{"compound": "ScAgSe₂", "space_group": "P3̄m1", "system": "hafnium replacing scandium (Hf(Sc)), substituted fraction x = 1/9", "method": "PBEsol", "theoretical widest gap near the Fermi level [eV]": 0.345, "theoretical gap between filled and empty levels [eV]": 0.000}
{"compound": "In₄Al₂P₅As", "space_group": "Cm", "system": "nitrogen replacing phosphorus (N(P)) (site 3 of 5), substituted fraction x = 1/15", "method": "HSE06", "theoretical widest gap near the Fermi level [eV]": 1.524, "theoretical gap between filled and empty levels [eV]": 1.524}
{"compound": "KLiCu2Cl4", "space_group": "I222", "system": "neutral Cl vacancy, 32-atom cell", "method": "HSE12", "theoretical widest gap near the Fermi level [eV]": 1.858, "theoretical gap between filled and empty levels [eV]": 1.524, "net spin moment of the cell [μB]": 1}
{"compound": "ScSbO₄", "space_group": "I4₁md", "system": "neutral antisite scandium on the antimony sublattice (Sc(Sb)), supercell of 24 atoms", "method": "MS-B86bl", "theoretical widest gap near the Fermi level [eV]": 2.117, "theoretical gap between filled and empty levels [eV]": 0.000}
{"compound": "zinc-blende boron nitride", "expt.": "band gap 6.4 eV (cubic)", "method": "DD-RSH-CAM", "theoretical widest gap near the Fermi level [eV]": 6.758, "theoretical gap between filled and empty levels [eV]": 6.758}
{"compound": "Mn₂Cr₃AlSe₈", "space_group": "R3̄m", "method": "HSE06", "theoretical widest gap near the Fermi level [eV]": 1.166, "theoretical gap between filled and empty levels [eV]": 1.166, "largest spin moment on one atom [μB]": 4.508}
{"compound": "Zn3SSeTe", "space_group": "Imm2", "system": "neutral S vacancy, 30-atom cell", "method": "LDA", "theoretical widest gap near the Fermi level [eV]": 1.377, "theoretical gap between filled and empty levels [eV]": 1.377}
{"compound": "Li₅NBr₂", "space_group": "Immm", "system": "neutral bromine interstitial (Brᵢ), supercell of 40 atoms", "method": "DSH", "remark": "doubtful", "theoretical widest gap near the Fermi level [eV]": 3.575}
{"compound": "Na₂AuCoO₄", "space_group": "Amm2", "system": "neutral oxygen interstitial (Oᵢ), supercell of 32 atoms", "method": "r2SCAN", "remark": "not the ground state; doubtful", "theoretical widest gap near the Fermi level [eV]": 0.717, "theoretical gap between filled and empty levels [eV]": 0.717}
{"compound": "Sc₄GeO₈", "space_group": "C2/m", "system": "neutral oxygen-site vacancy (V(O)) (next to 2 Ge and 1 Sc), supercell of 26 atoms", "method": "r²SCAN+D3(BJ)-ATM", "theoretical widest gap near the Fermi level [eV]": 2.653, "theoretical gap between filled and empty levels [eV]": 2.653}
{"compound": "InGa₃Te₂Se₂", "space_group": "R3m", "system": "iron replacing gallium (Fe(Ga)) (next to 1 Ga and 3 Se), substituted fraction x = 1/12", "method": "DSH", "theoretical widest gap near the Fermi level [eV]": 0.356, "theoretical gap between filled and empty levels [eV]": 0.356, "net spin moment of the cell [μB]": 5, "largest spin moment on one atom [μB]": 3.990}
{"compound": "Mg₂BeCdS₄", "space_group": "R3m", "method": "PBEsol", "theoretical widest gap near the Fermi level [eV]": 2.102, "theoretical gap between filled and empty levels [eV]": 2.102}
{"compound": "Ga6Al2As7Sb", "space_group": "Pmm2", "system": "S substituting for As (site 3 of 4), 1 in 14", "method": "r²SCAN+rVV10+SOC", "theoretical widest gap near the Fermi level [eV]": 0.711, "theoretical gap between filled and empty levels [eV]": 0.000}
{"compound": "Hg2Zn5Se2Te5", "space_group": "P1", "method": "HLE17", "theoretical widest gap near the Fermi level [eV]": 0.854, "theoretical gap between filled and empty levels [eV]": 0.854}
{"compound": "Al₃PSb₂", "space_group": "Pm", "system": "tin replacing antimony (Sn(Sb)) (site 4 of 4), substituted fraction x = 1/16", "method": "HSE06", "theoretical widest gap near the Fermi level [eV]": 0.952, "theoretical gap between filled and empty levels [eV]": 0.000}
{"compound": "melilite-type Ca₂ZnSi₂O₇", "method": "HSE06", "theoretical widest gap near the Fermi level [eV]": 5.890, "theoretical gap between filled and empty levels [eV]": 5.890}
{"compound": "RhPCl₂", "system": "silicon replacing phosphorus (Si(P)) in a sheet, substituted fraction x = 1/9", "method": "HSE03", "remark": "doubtful: the cell's symmetry or starting geometry may have kept it from a lower structure", "theoretical widest gap near the Fermi level [eV]": 1.852, "theoretical gap between filled and empty levels [eV]": 0.453, "largest spin moment on one atom [μB]": 0.294}
{"compound": "Hf₄ZrS₁₀", "space_group": "C2/m", "method": "LDA", "theoretical widest gap near the Fermi level [eV]": 0.808, "theoretical gap between filled and empty levels [eV]": 0.808}
{"compound": "chalcopyrite copper aluminum ditelluride", "system": "cobalt replacing aluminum (Co(Al)), substituted fraction x = 1/8", "expt.": "undoped CuAlTe2 (I-42d): band gap 2.06 eV (approximate)", "method": "WC", "theoretical widest gap near the Fermi level [eV]": 0.572, "theoretical gap between filled and empty levels [eV]": 0.000}
{"compound": "GaAl₃PAs₃", "space_group": "P3m1", "system": "antimony replacing phosphorus (Sb(P)), substituted fraction x = 1/4", "method": "PBEsol", "theoretical widest gap near the Fermi level [eV]": 1.002, "theoretical gap between filled and empty levels [eV]": 1.002}
{"compound": "AgNCO", "space_group": "P21/m", "system": "Co substituting for Ag, 1 in 8", "method": "rVV10", "theoretical widest gap near the Fermi level [eV]": 0.966, "theoretical gap between filled and empty levels [eV]": 0.966}
{"compound": "YSc₄In₃N₈", "space_group": "P2/m", "method": "HISS", "theoretical widest gap near the Fermi level [eV]": 2.728, "theoretical gap between filled and empty levels [eV]": 2.728}
{"compound": "Pb₃Hf₂SnO₉", "space_group": "P3m1", "system": "sulfur replacing oxygen (S(O)) (site 2 of 3), substituted fraction x = 1/18", "method": "HSE06", "theoretical widest gap near the Fermi level [eV]": 2.770, "theoretical gap between filled and empty levels [eV]": 2.770}
{"compound": "CsCuSe₄", "space_group": "P2₁2₁2₁", "method": "HSEsol", "theoretical widest gap near the Fermi level [eV]": 1.966, "theoretical gap between filled and empty levels [eV]": 1.966}